Calculated properties

compound & symmetry & case & theory & remark & lattice contribution to the thermal conductivity at 200 K [W m-1 K-1] & lattice contribution to the thermal conductivity at 400 K [W m-1 K-1] & lattice contribution to the thermal conductivity at 600 K [W m-1 K-1] \\
\hline
ZnInGaO4 & R3m & interstitial Mg, ordered model, charge +2, no free-carrier scattering, 1e20 defects/cm³, averaged over directions & PBEsol (partly with r2SCAN force constants) + T-matrix and Boltzmann transport & the same calculation in r2SCAN missed its lab check on dopants that give free carriers; the defect's scattering is probably a little low; the real, disordered material conducts heat much less well & 29.6 & 13.5 & 8.81 \\